Computed values

| formula | case | method | remark | reaction energy of the ligand's uptake [eV] |
|---|---|---|---|---|
| HfF4(100) with a single HfF4 unit added | reaction Hf(CO)* + CO(g) → Hf(CO)2* at the added Hf atom (originally bonded to 6 F), 1.52 nm² cell | RPBE//r2SCAN+rVV10 | not checked against measurements | 0.43 |
| (111) face of β-PbF2 | reaction Pb* + NH3(g) → Pb(NH3)* at a top Pb atom (originally bonded to 7 F), 1.35 nm² cell | RPBE//r2SCAN+rVV10 | not checked against measurements | -0.36 |
| fluorinated bixbyite In2O3(111), with 3.4 F per nm² | reaction In(CH3COO)2* + F* + CH3COOH(g) → In(CH3COO)3* + HF(g) at a top In atom (originally bonded to 3 O and 3 F), 1.78 nm² cell | rev-vdW-DF2//r2SCAN+rVV10 | not checked against measurements; a state may be metastable | -0.02 |
| amorphous SiO2 with 1.4 free OH per nm² | reaction Si(hfac)* + Hhfac(g) → Si(hfac)2* + H* (on O) at a top Si atom (originally bonded to 4 O), 1.45 nm² cell | RPBE//r2SCAN+rVV10 | not checked against measurements; a state may be metastable; another Si also takes a fifth neighbour, which the equation doesn't show; crowded by its periodic images; one patch of a glass that a learned potential made; the site is in a strained three-membered ring; the surface is metastable, as it has a lower form | 0.09 |
| InF3 (01-12) | reaction In* + en(g) → In(en)* (en = ethylenediamine) at a top In atom (originally bonded to 6 F), 1.17 nm² cell | HSE06-D3(BJ)//r2SCAN+rVV10 | not checked against measurements | -2.46 |
| fluorinated α-Al2O3(0001), with 10.2 F per nm² | reaction Al(THF)* + THF(g) → Al(THF)2* at a top Al atom (originally bonded to 3 F and 3 O), in a rebuilt form of the surface, 1.37 nm² cell | ωB97M-V//r2SCAN+rVV10 | not checked against measurements; a state may be metastable; the surface has many rebuilt forms, and lower ones may exist | -0.57 |
| clean NiO(100) surface | reaction Ni* + Htfac(g) → Ni(tfac)* + H* (on O) (tfac = trifluoroacetylacetonate) at a top Ni atom (originally bonded to 5 O), 1.38 nm² cell | rev-vdW-DF2//r2SCAN+rVV10 | not checked against measurements | -1.10 |
| α-AlF3(01-12) + 1 AlF3 | reaction Al(dmae)* + F* + Hdmae(g) → Al(dmae)2* + HF(g) (dmae = 2-dimethylaminoethoxide) at the added Al atom (originally bonded to 5 F), 1.92 nm² cell | rev-vdW-DF2//r2SCAN+rVV10 | not checked against measurements | -0.31 |
| fivefold site on the (100) surface of ScF3 | reaction Sc(SCH3)2* + F* + CH3SH(g) → Sc(SCH3)3* + HF(g) at a top Sc atom (originally bonded to 5 F), 1.62 nm² cell | r2SCAN+rVV10 | not checked against measurements; a state may be metastable; includes a rearrangement of the surface | 0.98 |
| CaF2 (111) | reaction Ca* + F* + HNMe2(g) → Ca(NMe2)* + HF(g) at a top Ca atom (originally bonded to 7 F), 1.52 nm² cell | rev-vdW-DF2//r2SCAN+rVV10 | not checked against measurements | 2.19 |
| F-covered bixbyite Y2O3(111) with 3.1 F atoms per nm² | reaction Y(NMe2)* + F* + Ga(NMe2)3(g) → Y(NMe2)2* + GaF(NMe2)2(g) at a top Y atom (originally bonded to 3 O and 3 F), 1.94 nm² cell | HSE06-D3(BJ)//r2SCAN+rVV10 | not checked against measurements; a state may be metastable | 1.27 |
| fivefold site on the (01-12) surface of FeF3 | reaction Fe* + F* + SiBr4(g) → FeBr* + SiFBr3(g) at a top Fe atom (originally bonded to 5 F), 1.33 nm² cell | r2SCAN+rVV10 | not checked against measurements; a state may be metastable | -0.82 |
| fluorinated m-ZrO2(-111) with 18.0 F/nm² | reaction Zr* + F* + CF3COOH(g) → Zr(CF3COO)* + HF(g) at a top Zr atom (originally bonded to 6 F; already out on the surface, 6.4 Å from its lattice site), in a rebuilt form of the surface, 1.33 nm² cell | r2SCAN+rVV10 | not checked against measurements; a state may be metastable; the surface has many rebuilt forms, and lower ones may exist; the surface is metastable, as it has a lower form | -0.33 |
| fluorinated rutile SnO2(110), with 9.3 F per nm² | reaction Sn(acnac)* + F* + Hacnac(g) → Sn(acnac)2* + HF(g) (acnac = 4-iminopent-2-en-2-olate) at a top Sn atom (originally bonded to 5 O and 1 F), 1.29 nm² cell | HSE06-D3(BJ)//r2SCAN+rVV10 | not checked against measurements; a state may be metastable; crowded by its periodic images; sensitive to the slab's thickness | 0.78 |
| adsorbate-free rutile-type TiO2(110) | reaction Ti(dmae)2* + Hdmae(g) → Ti(dmae)3* + H* (on O) (dmae = 2-dimethylaminoethoxide) at a top Ti atom (originally bonded to 5 O), 1.15 nm² cell | RPBE//r2SCAN+rVV10 | not checked against measurements; a state may be metastable; crowded by its periodic images; sensitive to the slab's thickness | -0.06 |
| a-ZrF4 | reaction ZrBr3* + F* + HBr(g) → ZrBr4* + HF(g) at a top Zr atom (originally bonded to 6 F), 1.39 nm² cell | r2SCAN+rVV10 | not checked against measurements; a state may be metastable; one site of one small amorphous model | 0.73 |
| α-PdCl2(110) | reaction Pd* + N2H4(g) → Pd(N2H4)* at a top Pd atom (originally bonded to 4 Cl), 1.55 nm² cell | rev-vdW-DF2//r2SCAN+rVV10 | not checked against measurements | -0.72 |
| AgCl (100) | reaction Ag* + CO(g) → Ag(CO)* at a top Ag atom (originally bonded to 4 Cl), 1.81 nm² cell | r2SCAN+rVV10 | not checked against measurements; the whole slab distorted, so it may not be the real surface | -0.45 |
| CuCl(110) | reaction Cu* + THF(g) → Cu(THF)* at a top Cu atom (originally bonded to 3 Cl), 1.60 nm² cell | HSE06-D3(BJ)//r2SCAN+rVV10 | not checked against measurements; the whole slab distorted, so it may not be the real surface | -0.92 |
| sixfold-coordinated site on GaF3(01-12) | reaction Ga(NMe2)2* + F* + HNMe2(g) → Ga(NMe2)3* + HF(g) at a top Ga atom (originally bonded to 6 F), 2.01 nm² cell | RPBE//r2SCAN+rVV10 | not checked against measurements; a state may be metastable | 0.37 |
| GaN(0001), with three Cl for every four top Ga atoms | reaction Ga(NH2)* + Cl* + NH3(g) → Ga(NH2)2* + HCl(g) at a top Ga atom (originally bonded to 3 N and 2 Cl), 1.05 nm² cell | HSE06-D3(BJ)//r2SCAN+rVV10 | not checked against measurements; a state may be metastable; the polar slab has an unscreened field | 0.73 |
| amorphous HfOF2 | reaction Hf* + F* + SiI4(g) → HfI* + SiFI3(g) at a top Hf atom (originally bonded to 6 F), 1.39 nm² cell | ωB97M-V//r2SCAN+rVV10 | not checked against measurements; one site of one small amorphous model | -0.14 |
| ZnF2 (110) | reaction Zn(N2H4)* + N2H4(g) → Zn(N2H4)2* at a top Zn atom (originally bonded to 5 F), 1.65 nm² cell | ωB97M-V//r2SCAN+rVV10 | not checked against measurements; a state may be metastable | -0.73 |
| MgCl2(10-14) | reaction Mg* + SMe2(g) → Mg(SMe2)* at a top Mg atom (originally bonded to 5 Cl), 1.56 nm² cell | rev-vdW-DF2//r2SCAN+rVV10 | not checked against measurements | -0.84 |